Simulation summary

An In atom (bonded to 5 O; to 4 O without the defect; 3.46 Å from the defect) at interstitial H (charge +1; as a hydroxyl; nearest metals In at 2.7 Å, In at 2.8 Å, In at 3.1 Å, In at 3.2 Å and In at 3.2 Å) in In2O3 in the amorphous state was studied in r²SCAN (remark: not checked against measurements; a learned potential made the glass; includes a lasting rearrangement of the glass; without the cell's charged background, about 0.2 eV higher per unit of positive charge; with the core hole its sign may differ), where its In 1s binding energy shift in the initial-state approximation, relative to the In mean in the pristine film equals 0.26 eV and its defect-induced initial-state shift in the In 1s binding energy of the same atom equals 0.14 eV.
Within HSE, a H interstitial defect adjacent to C on the Si site in 3C-silicon carbide [F-43m] (minimum-energy configuration at every charge state) (remark: not checked against measurements) is found to have a relaxation volume in charge state +1 with the Fermi level at the valence band maximum of -3.7 Å3, an Ω_rel for q = +1 with EF at the conduction-band minimum of -4.1 Å3, a linear strain dependence of the formation energy under in-plane biaxial tension on (001), defect charge +1, Fermi level pinned at the valence band edge of 71 meV/%, a lowest slope of formation energy vs. tensile strain among defect orientations, uniaxial stress along [110], charge +1, Fermi level at the valence band maximum of -41 meV/% and a formation energy change per unit tensile strain under [110] uniaxial stress, highest value over orientations, q = +1, EF at the valence band maximum of 116 meV/%.
Within ωB97M-V/SMD//B3LYP-D4, Ge–Ge bond cleavage by water in the Ge cluster model GeF3-GeH3 in the aqueous phase (associative route in pure H₂O, 3 explicit waters in addition to the reactants) (remark: this method missed its lab check; in ωB97M-V/SMD it lies below a neighboring minimum, so is no barrier from that side) is found to have a ΔG(separated reactants → transition state 2) for forming the Ge–O bond at 25 °C of 25.8 kJ mol⁻¹.
Within transition-state theory on optB88-vdW//r²SCAN+rVV10, tricarbonyl(2,3-dimethylbutadiene)ruthenium adsorbed on a full inhibitor layer of bis(dimethylamino)dimethylsilane (bound by SiMe2(NMe2)2 + H* → SiC4H12N* + C2H7N; 0.7 per nm²) on amorphous SiO2 with a methylated surface, used as a model of SiOCH, having 2.8 Si-CH3 and 1.4 OH per square nanometer (simulation cell cross-section 1.45 nm²) (remark: not checked against measurements; one patch of a glass that a learned potential made; the slab may have a lower form; with estimated vibrations) is found to have a 150 °C rate constant for desorption as the intact molecule, as log10(k/s⁻¹) of 9.9, a 250 °C rate constant for desorption as the intact molecule, as log10(k/s⁻¹) of 11.5 and a 350 °C rate constant for desorption as the intact molecule, as log10(k/s⁻¹) of 12.6.
Within r²SCAN, an O atom (bonded to 2 In, 1 Ga and 1 Zn; 3.50 Å from the defect) at interstitial H (charge -1; as a hydroxyl; nearest metals Zn at 2.2 Å, Zn at 2.3 Å, In at 2.5 Å, In at 2.6 Å and In at 2.7 Å) in melt-quenched amorphous InGaZnO4 (quench rate 270 K/ps) (remark: not checked against measurements; a learned potential made the glass; metals trap two of the electrons, and in HSE06 such forms are almost never as stable as charge +1; includes a lasting rearrangement of the glass; without the cell's charged background, about 0.2 eV higher per unit of positive charge; with the core hole its sign may differ) is found to have an O 1s binding energy shift in the initial-state approximation, relative to the O mean in the pristine film of 0.05 eV and a defect-induced initial-state shift in the O 1s binding energy of the same atom of 0.16 eV.
Within transition-state theory on optB88-vdW//r²SCAN+rVV10, the reaction MoO2Cl2 → MoO2Cl* + Cl* at a full inhibitor layer of (dimethylamino)trimethylsilane (bound by SiMe3(NMe2) → SiC5H14N* + ½ H2; 1.8 per nm²) on clean (111) surface of platinum (lateral cell area 1.67 nm², under 10 Pa of gas) (remark: not checked against measurements; with estimated vibrations) is found to have a base-10 logarithm of the unimolecular rate constant from the adsorbed state in s⁻¹ at 400 °C of 12.8, a log10 of the rate constant of the reverse reaction in s⁻¹ at 400 °C of 12.2 and a log10 of the forward turnover frequency in s⁻¹ at 400 °C, neglecting the reverse reaction of 4.1.
Within optB88-vdW//rev-vdW-DF2, the reaction SiI4* → SiI3* + I* on Mo(321) (remark: the same calculation in rev-vdW-DF2 missed its lab check; it probably has a faster way to split; no saddle, as the path falls straight to the products; a reactant or product has no intact minimum; further bonds break past the saddle) is found to have a highest energy on the proposed pathway, relative to the vapor-phase reactant of -5.15 eV.
Vacancy-assisted W migration in titanium silicon carbide (Ti3SiC2) [P6_3/mmc] (substitutional on the Si site, paired with V_Si) was studied in RPBE on r²SCAN geometries (remark: not checked against measurements; activation energies built on it missed their lab check), where its in-plane migration barrier, (001) plane equals 1.06 eV and its highest transition-state energy among the impurity hops, referenced to the ground-state impurity–vacancy complex equals 1.06 eV.
Within transition-state theory on r²SCAN+rVV10 (no better than guessing on published processes), the initial uptake of PH3 with no inhibitor on pristine p(2×2) Si(100) with tilted dimers versus an amorphous HfO2 surface with a coverage of 6.7 OH per nm² (precursor pressure of 10 Pa) (remark: this method missed its lab check on sticking probabilities; first steps on ideal surfaces, not a film's selectivity; one patch of a glass that a learned potential made; the limits are for a further step that takes 1 s or no time; this approach missed its lab check on selectivity; uptake on HfO2 may be too low; uptake on bare Si may be too low) is found to have a lower bound on log10 of the ratio of the uptake rate on bare Si to that on HfO2 at 400 °C of 5.3, a lower bound on log10 of the ratio of the uptake rate on bare Si to that on HfO2 at 500 °C of 3.4, a lower bound on log10 of the ratio of the uptake rate on bare Si to that on HfO2 at 600 °C of 1.6, an upper limit on the base-10 logarithm of the ratio of precursor uptake rates on bare silicon versus HfO2 at 400 °C of 17.0, an upper limit on the base-10 logarithm of the ratio of precursor uptake rates on bare silicon versus HfO2 at 500 °C of 15.7 and an upper limit on the base-10 logarithm of the ratio of precursor uptake rates on bare silicon versus HfO2 at 600 °C of 14.2.
Sn segregant at the N-terminated Cu(111)/WC-type TaN(0001) coincidence interface (solute coverage 1 atom per 0.66 nm², 4:3 coincidence cell, 30° rotation, TaN strained -0.6% and -0.6%) was studied in GGA-PBEsol (remark: not checked against measurements; an idealized interface, with no sites tried inside the TaN), where its lowest segregation energy, referenced to a substitutional site in bulk Cu (negative values favour segregation) equals 0.04 eV.
gaseous MoH2Cl3 (name: trichlorodihydridomolybdenum) was studied in ωB97M-V//ωB97X-D3(BJ), where its proportion of Mo 4d character in the extra electron's orbital in the optimised anion structure equals 70 %, its proportion of Cl 3p character in the extra electron's orbital in the optimised anion structure equals 24 % and its r_rms (added-electron orbital, anion at its optimized geometry) equals 1.6 Å.
Si on the Hf site in hafnium silicate (HfSiO4) [I4_1/amd] (charge +2, spin 1, about C1 symmetry, nucleus: O with 1 Si at 1.64 Å and 2 Hf at 2.15 to 2.23 Å, 4.46 Å from the atom with the most spin) was studied in HSE (remark: a lower, rearranged state exists), where its ¹⁷O principal hyperfine coupling constant (smallest in magnitude) equals 0.03 MHz, its principal component of A(¹⁷O) with the second-largest magnitude equals 0.27 MHz, its ¹⁷O principal hyperfine coupling constant (largest in magnitude) equals -27.1 MHz and its core-polarization contribution to the ¹⁷O isotropic hyperfine coupling constant equals 7.53 MHz.
NO adsorbed on bare Si(100), with buckled dimers (p(2×2)) (coverage 0.85 per nm², intact) was studied in r²SCAN+rVV10, where its shortest adsorbate–surface N–Si distance equals 1.75 Å, its shortest adsorbate–surface O–Si distance equals 1.73 Å and its maximum adsorption-induced N–O bond length change equals 0.347 Å.
dissociative ionization of gaseous GeOF2 into GeF2 + O⁺ + 2 e⁻ by electron impact was studied in r²SCAN-D4//ωB97X-D3(BJ) (remark: not checked against measurements), where its 0 K thermochemical threshold energy equals 16.74 eV.
Within optB88-vdW//rev-vdW-DF2, SiH3SiH2 adsorbed on Si-terminated ZrSi2(021) (axes c < a < b) (remark: the same calculation in rev-vdW-DF2 missed its lab check) is found to have a formation energy (reference species: SiH4(g), H2(g)) of -1.16 eV.
Within r²SCAN-D4//ωB97X-D3(BJ), electron-impact dissociative attachment of SnO(OH) gas forming Sn(OH) and O⁻ (remark: not checked against measurements) is found to have a 0 K thermochemical threshold energy of 2.23 eV.